TiSrH₄ in #166 | r2SCAN | incompressibility 71 GPa
SnCr₄ in #87 | HSE06 | incompressibility 230 GPa
CdMgLi₂P₂ in #115 | MACE-MPA-0+D3(BJ) (machine-learned potential) | incompressibility 66 GPa
Mg4CoPd2Ag in R-3m | PET-OMat-S (machine-learned potential) (remark: not the ground state) | incompressibility 79 GPa
CdHg₂SeTe₂ in #156 | PET-MAD-S 1.6 (machine-learned potential) | incompressibility 41 GPa
KSbF₆ in #148 | HSE06 | incompressibility 12 GPa
Ti₂V₂TaSi₁₀ in #139 | MACE-MPA-0 (machine-learned potential) | incompressibility 170 GPa
AlGa₂PTe₃ in #8 | MACE-MPA-0 (machine-learned potential) | incompressibility 40 GPa
MnRbFrF₅ in #47 | r2SCAN | incompressibility 24 GPa
CoZr₂Si₃ in #194 | HSE06 | incompressibility 178 GPa
NiAs-type PtSn in P63/mmc | PBEsol | incompressibility 148 GPa
InPdZrLi in #129 | PBEsol | incompressibility 88 GPa
Ni₃Nb in #11 | MACE-MPA-0 (machine-learned potential) | incompressibility 222 GPa
GaMnWC in #187 | PET-OMat-S (machine-learned potential) | incompressibility 184 GPa
ScNi2Zn in P4/mmm, on the lattice of TiNi2Zn | HSE06 | incompressibility 180 GPa
Zn₂CaO₃ in #119 | rigid-ion Morse (force field) | incompressibility 120 GPa
Ba₄SbAsBr₂ in #119 | PET-OMat-S (machine-learned potential) | incompressibility 22 GPa
Al₃NiRhPt in #99 | HSE06 | incompressibility 195 GPa
SnCaSr₂O in #123 | PBEsol | incompressibility 52 GPa
TlY₃C in #221, keeping the Sc₃TlC lattice | r2SCAN | incompressibility 186 GPa
MnIrPt6 in I4/mmm | SevenNet-l3i5 (machine-learned potential) | incompressibility 270 GPa
CaSn2Te3 in P-3m1 | PBEsol | incompressibility 45 GPa
L12 FeNi₃ in #221 | PBEsol | incompressibility 225 GPa
In2BiAs in P-4m2 | LDA | incompressibility 47 GPa
InV₂N in #160 | PET-OMAD-S (machine-learned potential) | incompressibility 140 GPa
HgRb₂Cs₂Sb₂ in #166 | PBEsol | incompressibility 12 GPa
CrNaS₂ in #164, keeping the NaRhS₂ lattice | PBEsol | incompressibility 65 GPa
Y₃Te₂Se₂ in #12 | PET-OMat-S (machine-learned potential) | incompressibility 43 GPa
Ag₃Pt in #221 | r2SCAN | incompressibility 135 GPa
AuNaSe in #194, keeping the NaAuTe lattice | LDA | incompressibility 23 GPa
CsGeSbBr₆ in #149 | MACE-MPA-0 (machine-learned potential) | incompressibility 11 GPa
Al₃CoHf₂ in #194 | HSE06 (remark: doubtful) | incompressibility 124 GPa